First-principles data

| formula | symmetry | case | theory | remark | result |
|---|---|---|---|---|---|
| [111] asymmetric tilt GB, 8.9°, (0 1 -1)/(1 5 -6), in fcc Ir | - | - | PBEsol + Landauer transport | the same calculation in r2SCAN missed its lab check; may not be converged | resistance–area product (RA) 0.288 fΩ m²; mean electron reflection probability for incidence from the (0 1 -1) grain 36.3 %; mean electron reflection probability for incidence from the (1 5 -6) grain 37.3 %; Landauer–Büttiker conductance per unit area 1.279 ×10¹⁵ S/m² |
| a-Al2O3 (7.2 OH/nm²) | - | O atom (bonded to C, and to Al of the surface) of intact adsorbed butanal, coverage 0.90 × 10¹⁴ cm⁻² | r2SCAN ΔSCF on r2SCAN+rVV10 geometries | not checked against measurements; one small patch, and a learned potential made the glass; the surface is metastable, as it has a lower form | initial-state part of the O 1s shift (relative to O bonded to C in gaseous butanal) 1.88 eV |
| LiNbO3-type lithium tantalate | - | Si substituting for Li, atoms exchanged with reservoirs of the pure elements | r2SCAN with HSE06 band edges | not checked against measurements | defect formation energy at mid-gap -1.79 eV; defect charge state q (E_F at midgap) 3 e |
| the gas-phase dissociation ZnMe(hmds)⁺ → Zn(hmds)⁺ + CH3 | - | hmds: bis(trimethylsilyl)amido | ωB97M-V//ωB97X-D3(BJ) | not checked against measurements | D(0 K) 2.68 eV |
| Li2CuSn2 | I41/amd | r2SCAN structure | r2SCAN + spin-orbit coupling | - | G/A (ballistic) across (001) 0.368 ×10¹⁵ S/m²; G/A (ballistic) across (100) 0.431 ×10¹⁵ S/m²; G/A (ballistic) across (110) 0.436 ×10¹⁵ S/m²; G/A (ballistic) across (101) 0.433 ×10¹⁵ S/m²; G/A (ballistic) across (111) 0.437 ×10¹⁵ S/m² |
| wurtzite Al0.67Sc0.33N with B on 2.08% of the cation sites | - | stress-free, one quasi-random Al31Sc16BN48 cell | HSE06 on r2SCAN+rVV10 geometries | this method missed its lab check | theoretical E_g (counting any defect levels) 4.1 eV |
| HfF4(100) with one added HfF4 unit | - | reaction HfCl2* + F* + SiCl4(g) → HfCl3* + SiFCl3(g) at the added Hf atom (originally bonded to 6 F), 1.52 nm² cell | ωB97M-V//r2SCAN+rVV10 | not checked against measurements | reaction energy for uptake of the ligand -0.20 eV |
| gaseous tetraisopropoxozirconium (Zr(OiPr)4) | - | C atom (bonded to H, O and 2 C; one of 4 alike), molecule in vacuo | RPBE ΔSCF on r2SCAN+rVV10 geometries | its lab check passed, but lacked some of these elements | C 1s ionization potential (IP, relative to vacuum, aligned to one experimental line) 291.61 eV; carbon 1s core-electron binding energy shift (ΔCEBE) from C bonded to 4 H in gaseous CH4 0.77 eV |
| Si(100)-(2×1), with one OH and one H on each dimer, and every OH on the same side of the row | - | reaction O-H* + HfCl4 → O-HfCl3* + HCl, 1.18 nm² cell | HSE06-D3(BJ)//r2SCAN+rVV10 | not checked against measurements | ΔE, separated reactants → adsorbed products -0.77 eV; reaction energy to the fully separated products, referenced to the separated reactants -0.62 eV; byproduct desorption energy, E_des 0.15 eV |
| N dangling bond (backed by three Ga) with added H near the interface of SiO2 on the polar faces of Al0.25Ga0.75N | - | 1.1 Å deep in Al0.25Ga0.75N, interface 2, N-face (000-1) Al0.25Ga0.75N/SiO2 | HSE06 | one site in one model; a lower structure may be missing; not checked against measurements | passivation reaction energy E_r (products minus reactants) using H2 molecules as the reference, with the Fermi level halfway between the Al0.25Ga0.75N band edges -2.70 eV |
| c-indium sesquioxide | - | Si substituting for In, charge +1, S6 symmetry, local vibrational mode: the 2nd highest of 3 found about its light atoms, in a phonon gap | r2SCAN | further local modes may be missing; may lie within the host's longitudinal optical band | fraction of the mode's kinetic energy localized on the defect's Si atom 0.11; normalized kinetic energy distribution (KED) weight of the In atom contributing most to the mode out of 4 nearby 0.07; fraction of the mode's kinetic energy on a nearby In atom (2nd largest contribution among 4 such atoms) 0.07; fractional contribution of a nearby indium atom to the kinetic energy of the mode (3rd highest of 4 such contributions) 0.05; mode kinetic energy fraction on the 4th-largest contributor of 4 nearby In atoms 0.05; fraction of the mode's kinetic energy on an O atom 1.86 Å from the defect's Si (largest fraction among 6 such atoms) 0.04 |
| hydroxylated monoclinic ZrO2(-111), with 4.5 bridging OH per nm² | - | bis(cyclopentadienyl)dimethylhafnium adsorbed, 1.33 nm² cell, gas at 10 Pa | transition-state theory on ωB97M-V//r2SCAN+rVV10 | not checked against measurements; includes a rearrangement of the surface | log10 θ_eq of the intact molecule at 250 °C, neglecting reactions -4.3 |
| InGaZnO4 quenched into the amorphous state at 270 K ps⁻¹ | - | O atom (bonded to 2 In, 1 Ga and 1 Zn; 3.86 Å from the defect) at interstitial H (charge +1; as a hydroxyl; nearest metals Zn at 2.3 Å, In at 2.5 Å, Zn at 2.8 Å, In at 2.9 Å and Zn at 3.1 Å) | LAK on r2SCAN geometries | such values missed their lab check; a learned potential made the glass | ¹⁷O quadrupolar coupling constant C_Q 2.76 MHz |
| elementary step cyclo[C(CCH)CHCHCHCH]* → cyclo[C(CCH)CCHCHCH]* + H* on the Al/Ir-terminated IrAl(110) surface | - | - | harmonic transition-state theory on RPBE//rev-vdW-DF2 | - | 200 °C forward rate constant, log10(k/s⁻¹) 9.1; 300 °C forward rate constant, log10(k/s⁻¹) 9.8; 400 °C forward rate constant, log10(k/s⁻¹) 10.3; 300 °C reverse rate constant per site at unit coverages, log10(k/s⁻¹) 6.8 |
| amorphous Si3N4, surface groups: 4.3 NH2/nm² + 4.3 NH/nm² | - | reaction [C4H10N]H* + Ru(EtCp)2 → [C4H10N]Ru(EtCp)* + EtCpH (Ru(EtCp)2 = bis(ethylcyclopentadienyl)ruthenium) at a full inhibitor layer of butylamine (bound by BuNH2 → C4H11N*; 1.7 per nm²), 1.16 nm² periodic slab model | HSE06-D3(BJ)//r2SCAN+rVV10 | not checked against measurements; its edge-sharing tetrahedra may be unusually reactive; one patch of a glass that a learned potential made; other bonds change too; the slab has a lower form | reaction energy to the fully separated products, referenced to the separated reactants 1.01 eV |
| ZnCl2(100) (δ polymorph) | - | reaction Zn* + 2 Cl* + CH3OH(g) → Zn vacancy + ZnCl(OCH3)(g) + HCl(g) at a top Zn atom (originally bonded to 4 Cl), in-plane supercell area: 1.82 nm2 | rev-vdW-DF2//r2SCAN+rVV10 | r2SCAN+rVV10 missed its lab check on which materials etch | overall reaction energy per removed atom 3.18 eV |